Formula  Symmetry  Case  Theory  Remark  Result
OH-terminated α-cristobalite SiO2(101) bearing 4.9 single Si–OH groups per square nanometer  -  surface O atom (bonded to Si, and to Cu of the adsorbate; 0.3 Å below the adsorbate-free surface's top heavy atom) beside the adsorbed product of the step O-Cu(hfac)* + N2H4 → O-Cu(NHNH2)* + Hhfac (earlier: Cu(hfac)2 binds at O-H and loses hfac as Hhfac), adsorbate coverage of 0.61 per nm²  HSE06 ΔSCF on r2SCAN+rVV10 geometries  its lab check passed, but had no case like this; the product may have lower forms  O 1s BE (vs. E_vac of the adsorbate-free surface, one-point calibration to experiment) 536.38 eV; O 1s core-level shift with respect to the substrate line -1.57 eV
a single Bi adatom on monolayer MoSe2  -  -  HSE06+D3(BJ)//r2SCAN+rVV10  the same calculation in r2SCAN+rVV10 missed its lab check on metal adatoms  adatom binding energy relative to the free atom (negative = bound) -0.590 eV
amorphous Ga-Zn oxide (Ga:Zn = 1:2)  -  Zn atom (bonded to 5 O at 1.95 to 2.27 Å), defect-free, quenched sample 3  r2SCAN with semicore states  such values missed their lab check; a learned potential made the glass  ⁶⁷Zn C_Q 22.6 MHz
SiCl4 adsorbed on Si-terminated tetragonal MoSi2(112) precovered with 3.6 (Cp) per nm²  -  surface cell area 1.65 nm²  optB88-vdW//rev-vdW-DF2  the same calculation in rev-vdW-DF2 missed its lab check on clean surfaces; the search may have missed a lower arrangement of the layer  ΔE_ads (negative for stable adsorption) -0.52 eV
single In adatom at a close-packed step on vicinal Ir(100)  -  -  transition-state theory on r2SCAN+rVV10  this method missed its lab check on barriers  single-path rate of terrace migration by hopping at 25 °C 190 s⁻¹; single-path rate of terrace migration by hopping at 100 °C 22000 s⁻¹; single-path rate of terrace migration by hopping at 250 °C 5.1e+06 s⁻¹; single-path rate of terrace migration by hopping at 400 °C 1e+08 s⁻¹
aqueous-phase hydrolysis of the Si-O linkage by water in the Si(OH)2F-OSi(OH)3 cluster representing SiO2  -  no added explicit waters, c(etchant) = 1 mol dm⁻³, via an associative pathway  ωB97M-V/SMD//B3LYP-D4  this method missed its lab check; the change with temperature is unreliable  free energy of activation ΔG_act (80 °C, max. rise from reactants or any prior minimum) 133.3 kJ mol⁻¹; log10 of the per-bond transition state theory rate in s⁻¹ at 80 °C in pure H2O -6.8; free energy of activation ΔG_act (160 °C, max. rise from reactants or any prior minimum) 142.0 kJ mol⁻¹; log10 of the per-bond transition state theory rate in s⁻¹ at 160 °C in pure H2O -4.2
sinoite (Si2N2O)  -  cobalt interstitial defect (Co_i), most stable configuration on the diffusion path  PBEsol  a rival form or path lies close; the supercell may bias an open shell's anisotropy; not checked against measurements  lowest eigenvalue of the elastic dipole tensor in charge state 0 (positive for lattice expansion) -4.4 eV; intermediate eigenvalue of the elastic dipole tensor in charge state 0 (positive for lattice expansion) -2.9 eV; largest principal value of the elastic dipole tensor in charge state 0 (positive for lattice expansion) -2.1 eV
amorphous In-Zn mixed oxide with a molar In-to-Zn ratio of 5:1  -  O atom (bonded to 3 In; to 4 In without the defect; 2.87 Å from the defect) at interstitial H (charge -1; as a hydroxyl; nearest metals In at 2.6 Å, In at 2.6 Å, In at 2.7 Å, Zn at 2.9 Å and In at 2.9 Å)  HSE06 on r2SCAN geometries  such values missed their lab check; a learned potential made the glass; it may ionize in a larger cell; metals trap two of the electrons, and in HSE06 such forms are almost never as stable as charge +1; includes a lasting rearrangement of the glass  ¹⁷O QCC (C_Q) 4.95 MHz
amorphous Ga-Zn mixed oxide with a molar Ga-to-Zn ratio of 2:1  -  O atom (neighbours Ga at 1.86 Å (which has 5 O), Ga at 1.87 Å (4 O), Ga at 1.88 Å (3 O); 2.85 Å from the defect) at an O vacancy (charge +1; the missing O was bonded to 3 Ga; nearest metals Ga at 1.6 Å, Ga at 2.1 Å, Ga at 2.2 Å, Ga at 3.1 Å and Zn at 3.3 Å)  r2SCAN  a learned potential made the glass; this form is never the stable one in HSE06  s-projected atomic spin population (PAW sphere) 0.006 electrons; on-site p spin magnetisation within the PAW radius 0.053 electrons
monoclinic HfO2  -  barium-nitrogen pair (Ba_Hf–N_O), charge +2, spin 1/2, on the O site with 3 Hf at a mean 2.08 Å, about C1 symmetry, nucleus: O with 1 N at 1.36 Å, 2 Hf at 2.15 to 2.27 Å and 1 Ba at 2.54 Å, 1.36 Å from the atom with the most spin  r2SCAN on HSE06 geometries  -  eQV_zz/h at the ¹⁷O nucleus -11.2 MHz; integrated spin magnetization in the atom's Voronoi volume 0.140 electrons
MgO  -  gallium-titanium pair (Ga_Mg–Ti_Mg), charge -1, spin 1, about C2v symmetry, nucleus: O with 5 Mg at 2.03 to 2.11 Å and 1 Ti at 2.20 Å, 2.2 Å from the atom with the most spin, mean of 2 alike  PBEsol on HSE06 geometries  -  ¹⁷O isotropic hyperfine coupling constant 1.70 MHz; anisotropic ¹⁷O hyperfine coupling constant b (A∥ = a + 2b) 2.07 MHz; eQV_zz/h at the ¹⁷O nucleus -0.55 MHz; integrated spin magnetization in the atom's Voronoi volume 0.066 electrons
amorphous In-Ga mixed oxide with a molar In-to-Ga ratio of 1:5  -  Ga atom (bonded to 5 O at 1.85 to 2.07 Å), pristine structure from quench run 8  LAK on r2SCAN geometries  such values missed their lab check; a learned potential made the glass  ⁷¹Ga NMR quadrupolar coupling parameter C_Q -14.5 MHz
amorphous In-Ga-Zn oxide (In:Ga:Zn = 1:3:6)  -  O atom (neighbours Ga at 1.83 Å (which has 4 O), Zn at 1.85 Å (3 O), Zn at 2.01 Å (4 O); 2.59 Å from the defect) at an O vacancy (charge 0; the missing O was bonded to 2 Ga and 1 Zn; nearest metals Ga at 1.5 Å, Ga at 1.6 Å, Zn at 2.4 Å, Ga at 3.3 Å and Zn at 3.5 Å), 1 eV broadening, energy scale calibrated to ZnO's measured peak  r2SCAN with a full core hole  not checked against measurements; a learned potential made the glass  X-ray absorption cross-section σ at O K-edge peak 1 of 3 1.04 Mb; O K-edge XAS intensity at the top of peak 2 of 3 (as a cross section) 0.72 Mb; σ_peak (O K-edge XAS, peak 3 of 3) 0.49 Mb
wurtzite ZnO  P63mc  Pb on Zn's site, net spin 1 μB at charge +1 and 0 μB at charge 0  r2SCAN  such barriers missed their lab check, and real ones can be far lower  classical electron-capture energy barrier from the crossing of the configuration-coordinate curves, initial charge +1 0.00 eV; Marcus barrier for electron capture in charge state +1 0.00 eV; classical activation energy for hole capture at charge 0, from the CC diagram 0.00 eV; activation barrier for capture of a hole at charge 0, Marcus model 0.00 eV
gas-phase dissociative electron attachment e⁻ + Sc(NH2)(OiPr)2 → Sc(NH2)(OiPr) + OiPr⁻  -  -  PBE0-D3(BJ)//ωB97X-D3(BJ)  not checked against measurements  Eth (thermochemical, 0 K) 3.25 eV
one Nb atom on a free-standing 1H-MoTe2 sheet with an isolated Mo vacancy  -  -  HSE06+rVV10 on r2SCAN+rVV10 geometries  not checked against measurements; a trap on the path costs more to leave; leaving the opening costs more  Eb for penetration through the sheet, from the landing site 0.13 eV
one P atom on free-standing pristine monolayer 1H-WS2  -  -  transition-state theory on r2SCAN+rVV10  not checked against measurements; the atom probably desorbs more easily than it passes; rough, by a factor of ten or more; no tunnelling  log10 of the rate constant in s⁻¹ for crossing the barrier through the sheet from the landing site at 25 °C -55.9; log10 of the attempt frequency in s⁻¹ for penetrating the sheet from the landing site, 25 °C 11.2; log10 of the rate constant in s⁻¹ for crossing the barrier through the sheet from the landing site at 400 °C -18.3; log10 of the attempt frequency in s⁻¹ for penetrating the sheet from the landing site, 400 °C 11.4
free-standing SnO2 in the rutile structure (P42/mnm, (110) slab, thickness = 4 cation layers)  -  (2×1) surface cell, 2 extra O in peroxide form per face per 43 Å²  r2SCAN+rVV10  not checked against measurements  surface stress component parallel to the 6.40 Å lattice vector (positive = tensile) 0.23 N/m; surface stress perpendicular to the 6.40 Å cell edge (tensile positive) 6.23 N/m; shear surface stress along the 6.40 Å cell edge (absolute value) 0.00 N/m
gaseous ZnMe  -  name: methylzinc  binary-encounter-Bethe (BEB) theory on G0W0 levels//ωB97X-D3(BJ)  this method missed its lab check  maximum total electron-impact ionization cross section 6.92 Å²
Ta(110) with 3.3×10¹⁴ F/cm² on its terrace  -  etch step *TaO + *F → TaOF(g) (the Ta is an adatom, and takes F from the terrace), 1.23 nm² surface cell  transition-state theory on RPBE//r2SCAN+rVV10  not checked against measurements; a higher saddle may lie on the way; the products lie above the transition state  log10(k/s⁻¹) for barrier crossing at 25 °C 2.8; log10(k/s⁻¹) for barrier crossing at 250 °C 7.1; log10(k/s⁻¹) for barrier crossing at 600 °C 9.3
TiN(111) with a full NH adlayer extending the nitrogen sublattice  -  Ti atom (in C6H18N3Ti; bonded to 3 N, and to 3 N of the surface) of the adsorbed product of the step N-Ti(NEtMe)3* + NH3 → N-Ti(NH2)(NEtMe)2* + HNEtMe (earlier: Ti(NEtMe)4 binds at N-H and loses NEtMe as HNEtMe), adsorbate coverage of 1.08 per nm²  PBEsol ΔSCF on r2SCAN+rVV10 geometries  its lab check passed, but had no case like this; an idealized termination; the product may have lower forms; less sure for a transition metal in a compound  Ti 2p3/2 core-level shift with respect to the substrate line 0.84 eV
hydroxylated (111) surface of bixbyite-type In2O3 with a bridging OH coverage of 3.4 nm⁻²  -  surface In atom (bonded to 4 O, and to 2 F of the adsorbate; 1.7 Å below the adsorbate-free surface's top heavy atom) beside reacted MoF6 (split into F5MoO (with O from the slab, on In) and F (on In)), adsorbate coverage of 0.56 per nm²  r2SCAN+rVV10  other products may be lower  d_min(In–O) 2.07 Å; largest bond length d(In–O) 2.20 Å; length of the shortest indium–fluorine bond to the adsorbate 2.11 Å; longest surface–adsorbate In–F bond 2.28 Å
3C-SiC:Zn (F-43m, [Zn] = 1.5×10²¹ cm⁻³, 3.12% of C sites)  -  neutral dopants in a periodic supercell, undoped r2SCAN lattice parameters, without SOC  LAK on r2SCAN geometries  not checked against measurements  total magnetization per dopant atom 2 μ_B; magnetic moment of the zinc atom 0.43 μ_B; spin moment on the atoms adjacent to Zn 0.41 μ_B
Pt(111)/w-Al0.67Sc0.33N(0001)/Pt(111) capacitor in short circuit  -  8 cation planes thick, ordered alloy with zigzag chains of the rarer cation, fcc Pt strained to fit the film, abrupt single-domain model, with 1 N removed and 1 O added for each outermost cation at its top interface, polarized toward the top interface, planes counted from the interface that the polarization points away from  r2SCAN+rVV10  not checked against measurements  mean Bader charge per cation in cation plane 1 2.23 e; mean Bader charge per cation in cation plane 2 2.23 e; mean Bader charge per cation in cation plane 3 2.23 e; mean Bader charge per cation in cation plane 4 2.23 e; mean Bader charge per cation in cation plane 5 2.23 e; mean Bader charge per cation in cation plane 6 2.23 e
rutile TiO2  P42/mnm  Rh on Ti's site, charge +1, spin 1, about Cs symmetry, nucleus: O with 1 Rh at 1.96 Å and 2 Ti at 1.96 to 2.00 Å, 1.96 Å from the atom with the most spin, mean of 4 alike  HSE06  -  ¹⁷O isotropic hyperfine coupling constant -4.51 MHz; anisotropic ¹⁷O hyperfine coupling constant b (A∥ = a + 2b) -7.93 MHz; eQV_zz/h at the ¹⁷O nucleus -5.30 MHz; asymmetry of the EFG tensor 0.20; integrated spin magnetization in the atom's Voronoi volume 0.081 electrons; s-projected spin magnetization within the atom's PAW sphere 0.002 electrons
otherwise H-passivated Ge(110) surface  -  reaction SnH3* + H* → SnH2* + H2(g) (elimination from an adsorbed fragment; the group's H leaves with the other site's H) at two bonded surface atoms (Ge-SnH3 and Ge-H), 1.36 nm² surface cell  rev-vdW-DF2//r2SCAN+rVV10  not checked against measurements  activation barrier 1.17 eV; barrier for the back reaction of the adsorbed products 0.43 eV
reaction Ru(C2H5)Cp(CO)2* → RuCp(CO)2* + C2H5* on Ru(0001) precovered with 10.1 O per nm²  -  surface cell area 1.59 nm²  rev-vdW-DF2  this method missed its lab check on clean surfaces' barriers  Ea from the adsorbed reactant 0.92 eV
amorphous Ga-Zn mixed oxide with a molar Ga-to-Zn ratio of 5:1  -  O atom (bonded to 2 Ga and 1 Zn; 3.11 Å from the defect) at an O vacancy (charge +2; the missing O was bonded to 3 Ga; nearest metals Ga at 1.8 Å, Ga at 1.9 Å, Ga at 2.6 Å, Ga at 3.2 Å and Ga at 3.3 Å)  r2SCAN  not checked against measurements; a learned potential made the glass; includes a lasting rearrangement of the glass; without the cell's charged background, about 0.2 eV higher per unit of positive charge; with the core hole its sign may differ  O 1s binding energy shift in the initial-state approximation, relative to the O mean in the pristine film -0.39 eV; initial-state ΔBE(O 1s) vs. the same atom without the defect -0.10 eV
amorphous In-Ga-Zn-O (In:Ga:Zn = 10:1:1)  -  In atom (bonded to 6 O at 2.08 to 2.33 Å), pristine structure from quench run 5  r2SCAN with semicore states  such values missed their lab check, which had only other elements; a learned potential made the glass  C_Q(¹¹⁵In) 110 MHz
amorphous In-Ga-Zn-O (In:Ga:Zn = 3:2:1)  -  O atom (bonded to 3 In at 2.05 to 2.12 Å), pristine structure from quench run 4  LAK on r2SCAN geometries  such values missed their lab check; a learned potential made the glass  ¹⁷O QCC (C_Q) 4.98 MHz
HfZrO4  P-1, triclinic  manganese on the hafnium site (Mn_Hf), ordered phase of the alloy  HSE06  -  distance between Mn and its nearest neighbor O in the -2 charge state 2.08 Å; off-center displacement of Mn (charge state -2) 0.08 Å
InGaZnO4 (R3m) with V on 11.1% of the Zn sites (1.4×10²¹ cm⁻³)  -  crystal with Ga and Zn in separate layers, periodic array of neutral dopants, at the undoped r2SCAN lattice, no spin-orbit coupling  TASK on r2SCAN geometries  not checked against measurements  Fermi level relative to the conduction band minimum of the undoped host at the same electron concentration with a jellium background 1.261 eV